HSE06 run on BaPtO3 in P63mc, No. 186 finished: calculated smallest direct band-gap energy E_g,dir = 3.79 eV, calculated E_g^SOC = 3.57 eV, calculated E_g^dir (with SOC) = 3.61 eV
HSE06 run on C2H5N4O3PZn in C2/c, No. 15 finished: calculated smallest direct band-gap energy E_g,dir = 5.84 eV, calculated E_g^SOC = 5.76 eV
HSE06 run on α-C2SH (Ca2SiO3(OH)2) finished: calculated smallest direct band-gap energy E_g,dir = 6.50 eV, calculated E_g^SOC = 6.50 eV
HSE06 run on TlBaPSe4 in P21/m, No. 11 finished: calculated smallest direct band-gap energy E_g,dir = 2.02 eV, calculated E_g^SOC = 1.93 eV, calculated E_g^dir (with SOC) = 1.96 eV
GW (G₀W₀@r²SCAN) run on Ge3As2Se6 in R-3m, No. 166 finished: calculated smallest direct band-gap energy E_g,dir = 0.53 eV, Z factor at the valence band edge = 0.77, quasiparticle weight at the conduction band minimum = 0.77, calculated E_g^SOC = 0.48 eV, calculated E_g^dir (with SOC) = 0.48 eV
HSE06 run on RbGaPH in P3m1, No. 156 finished: calculated smallest direct band-gap energy E_g,dir = 2.55 eV, calculated E_g^SOC = 2.54 eV
HSE06 run on BiGaAl2S6 in C2/c, No. 15 finished: calculated smallest direct band-gap energy E_g,dir = 3.02 eV, calculated E_g^SOC = 2.37 eV, calculated E_g^dir (with SOC) = 2.39 eV
r²SCAN+rVV10 run on H2TeO4 in Pc finished: calculated smallest direct band-gap energy E_g,dir = 2.63 eV, calculated E_g^SOC = 2.64 eV
HSE06 run on Rb2CrMoN4 in R3, No. 146 finished: calculated smallest direct band-gap energy E_g,dir = 1.54 eV
HSE06 run on C11H12Cl2 in P-1, No. 2 finished: calculated smallest direct band-gap energy E_g,dir = 6.04 eV, calculated E_g^SOC = 6.01 eV
r2SCAN run on K2CuAl3F12 in R-3m, No. 166 finished: calculated smallest direct band-gap energy E_g,dir = 1.73 eV
r²SCAN+rVV10 run on Tl3Pu3TiS8 in R-3m, No. 166 finished: calculated smallest direct band-gap energy E_g,dir = 0.20 eV, calculated E_g^SOC = 0.00 eV
HSE06 run on C4H6N10 in P21/c finished: calculated smallest direct band-gap energy E_g,dir = 2.31 eV, calculated E_g^SOC = 2.30 eV
HSE06 run on AgCrTe2 in R3m, No. 160 finished: calculated smallest direct band-gap energy E_g,dir = 1.17 eV
HSE06 run on Cd(HSO4)2 in P21/c finished: calculated smallest direct band-gap energy E_g,dir = 6.47 eV, calculated E_g^SOC = 6.47 eV
HSE06 run on Rb2SrI2Cl2 in I4/mmm, No. 139 finished: calculated smallest direct band-gap energy E_g,dir = 4.95 eV, calculated E_g^SOC = 4.62 eV, calculated E_g^dir (with SOC) = 4.62 eV